DFT results

Al$_2$MgO$_4$ [I4$_1$/amd, No. 141], Se substituting for Al, 1 of 8 replaced by r²SCAN (remark: doubtful) => theoretical widest gap near the Fermi level 1.196 eV
Ga2AlAsTe3 [Cm], (010) surface, 8.2 Å film by PBEsol => electron affinity 4.20 eV
AgLaSeTe [R-3m, No. 166], neutral Se interstitial, pure-element reservoirs, 32-atom supercell by r²SCAN => formation energy 0.50 eV
ZrTi4S10 [P-3m1], neutral O interstitial, 45-atom cell by rVV10 => density of states within about 0.4 eV of the Fermi level 0.265 states/eV per atom
ZnCo$_2$ScGe$_2$ [P-3m1, No. 164] by MACE-MPA-0 (machine-learned potential) => bulk modulus 112 GPa
MnPdCu4 [F-43m], Mg substituting for Mn, 1 in 4 by r²SCAN+rVV10 => substitution energy -0.34 eV
Nb$_5$C$_4$N [R-3m, No. 166], Se substituting for N, 1 of 4 replaced by r²SCAN (remark: doubtful: two programs disagree under PBEsol) => substitution energy 2.94 eV
AlTa$_4$C$_3$ MAX phase, Pb substituting for Al, doped with 12.5% lead by LDA => density of states within about 0.4 eV of the Fermi level 0.318 states/eV per atom
AgP2F12 [P-1], sheet, 1 layer by rVV10 => work function 9.59 eV
ordered Al$_{0.5}$Ga$_{0.5}$PTe$_2$Se$_2$ [P1, No. 1] by PBEsol => electron effective mass 0.60 m_e
NiPd$_3$Fe$_2$, thin (100)-oriented layer, ~12 Å thick ({112} of the parent tetragonal lattice), outermost Fe replaced by Mn by PBEsol => mean distance to the nearest neighbour 2.565 Å, height between the outermost atoms 10.50 Å, distance from a replaced site to the nearest atom of the rest of the film 2.534 Å
Al$_3$Sc$_4$N$_7$ [Cm, No. 8], neutral Sc vacancy defect (site 2 of 4), pure-element reservoirs, 42-atom supercell by r²SCAN+rVV10 => formation energy 9.60 eV